Calculated properties

tetragonal MoIrNiZn in I-4m2 (lattice parameters set to TaIrNiZn values) was studied in HSE, where its magnetic moment equals 0.2 μB per atom.